{"compound": "the gas-phase reaction Ru(acac)2(CO) + SiH3NHSiH3 → RuH(N(SiH3)2)(acac)2(CO)", "system": "second reactant: a molecular model of an imide bridge; surface modeled: silicon nitride; acac: acetylacetonate", "method": "ωB97X-D3(BJ)", "remark": "a species has a lower, rearranged form; the path may end in a higher isomer of the product", "H-N distance (broken bond, in the product) [Å]": 3.25, "H-N Mayer bond order (broken bond, in the product)": 0.00, "Ru-H distance (new bond in the product) [Å]": 1.59, "Ru-H Mayer bond order (new bond in the product)": 0.68, "Ru-N distance (new bond in the product) [Å]": 2.06, "Ru-N Mayer bond order (new bond in the product)": 0.72}
{"compound": "Rh at the Σ3 (111)[1-10] symmetric tilt grain boundary in fcc Cu", "system": "one solute atom per 0.66 nm²", "method": "r2SCAN meta-GGA", "remark": "only its sign was checked against measurements", "Rice-Wang change in the work of separation per solute atom (negative if embrittling) (solute at its most stable site on either fracture surface) [eV]": 0.07, "change in the work of separation per area (solute at its most stable site on either fracture surface) [J/m²]": 0.02}
{"compound": "hydroxylated bixbyite In2O3(111), with 3.4 bridging OH per nm²", "system": "reaction O-H* + O-InMe(dmp)* → (O)2In(dmp)* + CH4 (later ligand exchange; following O-H* + InMe2(dmp) → O-InMe(dmp)* + CH4; the grafted In is bonded to one O and one OH of the surface; dmp = 3-dimethylaminopropyl), 1.78 nm² cell", "method": "RPBE//r2SCAN+rVV10", "remark": "not checked against measurements", "reaction energy (to the separated products, at the best site found) [eV]": -0.73}
{"compound": "HfZrO4", "space_group": "Cmmm", "system": "Cd on Hf's site", "method": "DD-RSH-CAM", "highest stable charge [e]": 2, "lowest stable charge [e]": -2}
{"compound": "polar o-phase (Pca21) Hf0.5Zr0.5O2 (111) layer between two grounded Pt (111) contacts", "system": "6 cation planes thick, ordered alloy, fcc Pt strained to fit the film, abrupt single-domain model, polarization counted from cubic fluorite, with 1/2 O removed and 1/2 N added for each outermost cation at its top interface, polarized toward the top interface", "method": "RPBE on r2SCAN+rVV10 geometries", "remark": "not checked against measurements; an electrode reconstructed; an electrode reconstructed in the reference capacitor", "shift of the top interface's electron barrier from the stoichiometric interface's [eV]": -0.19}
{"compound": "pristine W(110)", "system": "Cl atom (bonded to 3 W of the surface) of reacted TaCl5 (split into Cl4Ta (on W) and Cl (on W)), adsorbed at a surface density of 0.88 × 10¹⁴ per cm²", "method": "PBEsol ΔSCF on r2SCAN+rVV10 geometries", "remark": "not checked against measurements; other products may be lower", "core-level Cl 2p3/2 binding-energy shift (relative to Cl bonded to Ta in gaseous TaCl5, a mean over 5 such atoms, after adding the adsorbate-free surface's work function) [eV]": -1.45}
{"compound": "B substituting for the Si of a Si dangling bond back-bonded to two N and one O, near the Si2N2O/Si(001) interface", "system": "within non-crystalline Si2N2O, 3.5 Å from interface no. 1", "method": "HSE06 hybrid DFT", "remark": "one site in one model", "net spin moment (charge state 0) [μB]": 0.00, "length of the B atom's shortest bond, to O (charge state 0) [Å]": 1.376, "intrinsic atomic orbital (IAO) charge of the B atom (charge state 0) [e]": 0.51}
{"compound": "cubic ordered ZnSe0.25S0.75", "space_group": "P-43m", "system": "Ag incorporated on the Zn sublattice (AgZn), atomically ordered alloy", "method": "r2SCAN with HSE06 band edges", "remark": "a further charge may be stable; this method missed its lab check", "highest stable charge [e]": 0.00, "lowest stable charge [e]": -1}
{"compound": "clean (110) surface of GaP", "system": "etch step CCl4(g) → CCl3 (near the surface, with no covalent bond to it) + Cl (on 1 Ga) (CCl4 breaking its C-Cl bond), in-plane supercell area: 1.25 nm2", "method": "r2SCAN+rVV10", "remark": "not checked against measurements", "activation barrier (from the adsorbed state) [eV]": 0.46, "transition-state energy (relative to the separated reactants) [eV]": -0.02, "reverse barrier [eV]": 0.28, "overall barrier (largest rise from any state to a later one) [eV]": 0.46}
{"compound": "rutile (TiO2)", "system": "Au incorporated on the Ti sublattice (AuTi), m = 1 μB (q = 0) and 0 μB (q = -1), metastable geometry for q = 0 and -1", "method": "HSE06 hybrid DFT", "remark": "one charge is never the lowest (negative U); depends on the cell's size; the host also self-traps holes; a lower state was found; such values missed their lab check", "emission width at 0 K (hole capture at charge -1) [eV]": 0.54}
{"compound": "the reaction Ir(hfac)(CO)2(g) + 2 HCOOH(g) → Ir(s) + CF3CHO(g) + 7 CO(g) + 1/2 H2(g) + 3 HF(g)", "system": "hfac: hexafluoroacetylacetonate", "method": "CCSD(T) with measured sublimation enthalpies", "reaction enthalpy at 298 K [eV]": 2.79}
{"compound": "reaction Ni(Me-amd)2* → Ni(CH3NC(CH3)NCH2)(Me-amd)* + H* on Ni/Si-terminated NiSi(111) precovered with 3.9 I per nm²", "system": "1.54 nm² cell, Me-amd: N,N'-dimethylacetamidinate", "method": "optB88-vdW//rev-vdW-DF2", "remark": "the same calculation in rev-vdW-DF2 missed its lab check on clean surfaces' barriers; the surface itself rearranges; the layer rearranges into a higher form than its reference, and a lower one may exist; an adsorbed state may be short-lived; it may split as it lands; the barrier may be far too high, as the path may not begin at the reactant's lowest pose", "activation barrier from the adsorbed reactant [eV]": 1.40}
{"compound": "the product complex of the gas-phase ligand exchange TaI5 + GeH4 → TaHI4 + GeH3I", "system": "singlet", "method": "PBE0-D3(BJ)//ωB97X-D3(BJ)", "remark": "not checked against measurements", "enthalpy at 298 K relative to the separated reactants [kJ/mol]": -2.3}
{"compound": "wurtzite AlN", "space_group": "P6_3mc", "system": "Ga-Li pair (GaAl–LiAl), charge 0, spin 1, about Cs symmetry, nucleus: N with 3 Al at 1.83 to 1.86 Å and 1 Li at 1.90 Å, 3.4 Å from the atom with the most spin, mean of 2 alike", "method": "DD-PBE0 on HSE06 geometries", "isotropic ¹⁴N hyperfine coupling a [MHz]": 2.65, "axial ¹⁴N hyperfine coupling b (A∥ = a + 2b) [MHz]": 1.85, "quadrupole coupling eQVzz/h of ¹⁴N [MHz]": -0.55, "net spin on the atom (in its Voronoi cell) [electrons]": 0.082}
{"compound": "wurtzite GaN", "system": "As-Li pair (AsN–LiGa), charge +1, spin 1/2, about C1 symmetry, nucleus: Ga with 4 N at 1.90 to 1.97 Å, 3.22 Å from the atom with the most spin", "method": "HSE06 hybrid DFT", "remark": "a lower, rearranged state exists; the isotropic part lacks core polarization", "principal ⁶⁹Ga hyperfine value (smallest in size) [MHz]": -22.6, "principal ⁶⁹Ga hyperfine value (middle in size) [MHz]": -23.2, "principal ⁶⁹Ga hyperfine value (largest in size) [MHz]": -24.6}
{"compound": "4H-SiC", "system": "Al-Ge pair (AlSi–GeSi), 4H polytype, charge 0, spin 1/2, on the hexagonal site of Si and the hexagonal site of Si, about C1 symmetry, nucleus: Si with 4 C at 1.87 to 1.90 Å, 1.87 Å from the atom with the most spin", "method": "PBEsol on HSE06 geometries", "remark": "probably depends on the cell's size; rough, as it's sensitive to the k-mesh; the isotropic part lacks core polarization", "isotropic ²⁹Si hyperfine coupling a [MHz]": 7.42, "axial ²⁹Si hyperfine coupling b (A∥ = a + 2b) [MHz]": -1.78}